Task: estimate the harmonic transition-state theory on r2SCAN+rVV10//rev-vdW-DF2 result for N₂H₄* → NH₂NH* + H* on Ru(0001) precovered with 5.9 O/nm² (1.02 nm² cell) (remark: the same calculation in rev-vdW-DF2 missed its lab check on clean surfaces' barriers; any barrier to entering the layer is left out).
Answer: log₁₀ of the reaction probability per gas-surface collision at 300 °C, without blocking by the layer 0.0

Q: What does harmonic transition-state theory on optB88-vdW//rev-vdW-DF2 give for the elementary step chd* → cyclo[CH₂CHCHCHCHCH]* + H* on Mo(110) with coadsorbed PF₃ at 3.6 per nm² (1.12 nm² cell, chd: 1,3-cyclohexadiene) (remark: the same calculation in rev-vdW-DF2 missed its lab check on clean surfaces' barriers; any barrier to entering the layer is left out; may be too fast, as any rise to the separated fragments isn't counted)?
A: The log₁₀ of the reaction probability per gas-surface collision at 300 °C, without blocking by the layer is 0.0.